We ran LAK on r²SCAN geometries on a Zn atom (bonded to 4 O; to 5 O without the defect; 2.27 Å from the defect) at an O vacancy holding one H (charge -1; as H on metal; the missing O was bonded to 2 In and 2 Zn; nearest metals In at 1.7 Å, In at 2.1 Å, Zn at 2.3 Å, Zn at 2.3 Å and In at 3.2 Å) in a-InGaZnO (In:Ga:Zn = 4:2:3) (remark: such values missed their lab check; a learned potential made the glass; metals trap two of the electrons, and in HSE06 such forms are almost never as stable as charge +1) and found that its quadrupole coupling C_Q of ⁶⁷Zn is 19.0 MHz.